Simulation summary

Compound & Space group & Theory & Mean atomic volume [Å³ per atom] \\
\hline
BiRb2CsO4 & I-42m & optB88-vdW & 24.8 \\